Simulation summary

[rev-vdW-DF2] Zr5RuSb3 in #193, Pb_Sb, site fraction 1/12 (remark: doubtful: it includes the strain energy of another functional's geometry): substitution energy = 0.75 eV
[r2SCAN+SOC] Cu8Sn in #139, neutral Sn_Cu (next to 10 Cu and 2 Sn), cell size N_atoms = 27: density of states within about 0.4 eV of the Fermi level = 0.296 states/eV per atom
[optB88-vdW] BaPbCl4 in P4/mmm: hole mass (harmonic mean over directions) = 1.587 m_e, shear modulus (Hill average) = 10.82 GPa, Young's modulus (Hill average) = 29.73 GPa, elastic constant C11 = 54.88 GPa, elastic constant C12 = 36.88 GPa
[PET-OMat-S (machine-learned potential)] Ir2Zn2B in #127: bulk modulus = 188 GPa
[hybrid DFT (HSE06)] ordered Sn0.5Ge1.5C in #156, (11-20) facet, 7.2 Å thick layer: work function = 4.75 eV
[DFT (PBEsol)] Pd2Ni2SnGe in #2: density of states within about 0.4 eV of the Fermi level = 0.282 states/eV per atom, shear modulus (Hill average) = 31.75 GPa, Young's modulus (Hill average) = 89.43 GPa, highest zone-centre vibration of the computed cell = 281.1 cm⁻¹, energy of mixing from PdNiSn and PdNiGe in the P21/m structure = 41.14 meV/atom, Poisson's ratio (Hill average) = 0.408
[DFT (PBEsol)] PtPd8Sn2, (001)-cut slab, around 12 Å in thickness, indices relative to the ordered structure's axes, outermost Pd exchanged for Ni: density of states within about 0.2 eV of the Fermi level = 1.009 states/eV per atom, spin polarisation near the Fermi level = -41.21 %, largest spin moment on one atom = 0.750 μB
[DFT (r2SCAN)] Ba8AuIn2 in #12: volume = 44.9 Å³/atom
[DFT (r2SCAN)] ScCo4Al8 in #139, neutral Co_Al (next to 6 Al and 4 Co), cell size N_atoms = 26: mean outward shift of the defect site's first shell of neighbours = -0.066 Å, largest shift of a host atom = 0.189 Å
[rVV10] Ca4H2F2Br3Cl in #42: volume = 19.3 Å³/atom
[hybrid DFT (HSE06)] La4RhPtTe2 in #10, neutral Rh_Te (site 1 of 2), 32-atom host supercell, chemical potentials taken from the elemental phases (remark: doubtful: it includes the strain energy of another functional's geometry): formation energy = 3.04 eV
[DFT (r2SCAN)] Fe2CoPdNi2, (100)-cut slab, around 11 Å in thickness, indices relative to the ordered structure's axes, outermost Ni exchanged for Ir: density of states within about 0.2 eV of the Fermi level = 0.699 states/eV per atom, spin polarisation near the Fermi level = -50.98 %, largest spin moment on one atom = 3.227 μB
[DFT (r2SCAN)] Pd3In2As in Cmc21, (100) surface, 5.8 Å film (remark: doubtful: the cells may differ in a second way, such as a distortion that only some of them made, so their differences needn't come from the stated change): density of states within about 0.2 eV of the Fermi level = 0.471 states/eV per atom
[SCAN+rVV10] PdAuSnBi in #156, (11-20) facet, 6.4 Å thick layer (remark: doubtful: it includes the strain energy of another functional's geometry): surface energy = 0.93 J/m2
[DFT (PBEsol)] Ag3BiSe4 in #121, Hg_Ag (site 1 of 2), site fraction 1/12: density of states within about 0.4 eV of the Fermi level = 0.542 states/eV per atom
[r2SCAN+SOC] Zr3NbN3 in Cmcm, (010) surface, 9.0 Å film: density of states within about 0.2 eV of the Fermi level = 0.514 states/eV per atom